Calculated properties

DFT-PBEsol run on ordered MgSn0.5Si0.5O3 (R3), neutral Mg antisite on the Sn site, 40-atom simulation cell finished: total spin moment m_s of the cell = 1.998 μ_B, maximum local spin moment = 0.192 μ_B
DFT-r2SCAN run on beta-Si3N4, neutral N interstitial, 28-atom simulation cell finished: total spin moment m_s of the cell = 1 μ_B, maximum local spin moment = 0.316 μ_B